| Compound | Space group | Case | Method | Remark | Result |
|---|---|---|---|---|---|
| Mn3Co4Si | I4/mmm | As substituting for Si, 1 in 4 | r2SCAN+rVV10 | - | substitution energy 0.80 eV |
| Pt | - | Mg substitutional (Mg_Pt), 1 in 27 | TM | - | density of states within about 0.4 eV of the Fermi energy 1.336 states/eV per atom |
| Au3GeSb | P-1 | - | GGA-PBEsol | - | density of states within about 0.2 eV of the Fermi energy 0.342 states/eV per atom |
| BaSrPdAl(11-20) surface | R3m | 4.4 Å film | HSE03 | - | computed band-gap energy 0.00 eV |
| CrPS3Te | - | sheet | LDA | - | largest local spin magnetic moment μ_spin 2.901 μ_B |
| MgZn4Se5 | I-4 | - | DD-PBE0 | - | computed widest band gap in the vicinity of the Fermi level 2.650 eV; computed E_LUMO − E_HOMO 2.650 eV |
| chalcopyrite MgSiP2 | I-42d | Nb substitutional on Si (Nb_Si), 1 in 10 | GGA-PBEsol | - | substitution energy 1.18 eV |
| Ba2Au | Fd-3m | - | r²SCAN | - | average volume per atom 50.6 Å^3/atom |
| low cristobalite (SiO2) | - | Zn substitutional on Si (Zn_Si), 1 in 8 | PET-OMat-S+D3(BJ) (machine-learned potential) | - | substitution energy 9.25 eV |
| Ni2Se3(0001) surface | R-3c | 10.4 Å film | LDA | doubtful: it includes the strain energy of another functional's geometry | surface formation energy 0.39 J m-2 |
| GeAl2O4 | Ama2 | Si substituting for Al, 1 in 12 | r²SCAN | - | total spin magnetic moment of the cell 1 μ_B; largest local spin magnetic moment μ_spin 0.190 μ_B |
| V2AlN | P63/mmc | (11-20) surface, 4.3 Å film | r²SCAN | - | ⟨dNN⟩ 2.087 angstrom; film thickness t from the outermost nuclear positions 2.962 angstrom; separation of the closest pair of atoms 1.854 angstrom |
| CaCuO2 | Cmcm | (001) surface, 7.7 Å film | GGA-PBEsol | - | E_vac − E_VBM 4.36 eV |
| CoNiCu2(11-20) surface | R-3m | 6.2 Å film | HSE | doubtful: the cells may be in different spin or electronic states, so their differences needn't come from the stated change | E_vac − EF 4.23 eV |
| HfCrN | P4/nmm | (100) surface, 4.6 Å film | r²SCAN | doubtful | surface formation energy 2.39 J m-2 |
| LuBiO3 | Pnma | (100) surface, 6.1 Å film | r²SCAN | - | conduction band minimum below the vacuum level 2.74 eV |
| LaYGe3 | Cmcm | - | r²SCAN | - | formation energy per atom -0.83 eV atom⁻¹ |
| Hf2Zr2CN | Cmmm | Se substitutional on N (Se_N), 1 in 4 | HSE | - | density of states within about 0.4 eV of the Fermi energy 0.374 states/eV per atom |
| BiSF | Pnma | - | HSE06+D3(BJ) | - | computed band-gap energy 2.64 eV |
| Al2CO | I-42d | - | GGA-PBEsol | - | total (electronic + ionic) dielectric constant 11.5 |
| Ce2TeSeCl2 | P4mm | - | GAM | doubtful: it includes the strain energy of another functional's geometry | enthalpy of mixing ΔH_mix from the P4/nmm end members CeTeCl and CeSeCl 20.56 meV per atom |
| Ga2BN2P | Imm2 | - | MVS | - | me* 0.34 m_0 |
| Y3GeTe2 | Immm | - | GGA-PBEsol | - | density of states within about 0.2 eV of the Fermi energy 0.325 states/eV per atom; arithmetic mean of the Voigt and Reuss shear moduli 40.27 GPa; Young's modulus (Voigt–Reuss–Hill average) 100.8 GPa; Hill-averaged Poisson ratio 0.251; longitudinal sound velocity vl (polycrystalline) 4.465 km/s; S-wave velocity of the polycrystalline material 2.573 km/s |
| Au3Ag7(100) surface | C2/m | 7.9 Å film | HSE12s | - | computed band-gap energy 0.00 eV |
| Nb2CoIrPb2 | P-4m2 | - | MS2 | - | enthalpy of mixing ΔH_mix from the F-43m end members NbIrPb and NbCoPb 14.00 meV per atom |
| CaBe2P2(11-20) surface | P-3m1 | 9.3 Å film | WC | - | E_vac − E_VBM 4.08 eV |
| Mg2YAg | - | (110)-oriented slab, about 7 Å thick, with In for the outermost Mg | GGA-PBEsol | - | E_vac − EF 3.83 eV |
| Cs3MnH5 | I4/mcm | neutral Mn vacancy, 36-atom cell | HISS | - | computed widest band gap in the vicinity of the Fermi level 1.470 eV; computed E_LUMO − E_HOMO 0.061 eV; total spin magnetic moment of the cell 13 μ_B; largest local spin magnetic moment μ_spin 3.849 μ_B |
| Sr3CaZn2 | P4/mmm | - | GGA-PBEsol | - | density of states within about 0.2 eV of the Fermi energy 0.818 states/eV per atom; arithmetic mean of the Voigt and Reuss shear moduli 14.91 GPa; Young's modulus (Voigt–Reuss–Hill average) 36.43 GPa; c11 42.00 GPa; c12 11.58 GPa; c13 13.31 GPa |
| RbZnI3 | C2/m | - | GGA-PBEsol | - | direction-averaged hole mass mh (harmonic mean) 0.743 m_0; arithmetic mean of the Voigt and Reuss shear moduli 4.27 GPa; Young's modulus (Voigt–Reuss–Hill average) 11.00 GPa; Hill-averaged Poisson ratio 0.289; longitudinal sound velocity vl (polycrystalline) 1.818 km/s |
| Li6UO6 | R-3m | Na substituting for Li, 8.33% Na | HSE | - | unit cell dimension a 8.469 angstrom; unit-cell parameter c 7.442 angstrom; ⟨d⟩ from the doped site to its 4 NNs 2.147 angstrom; per-atom volume change ΔV/V0 3.454 % |
| Sb2S2Te | R3m | two-dimensional (2D) nanosheet, 1 layer | vdW-DF3-opt2 | - | me* 0.13 m_0 |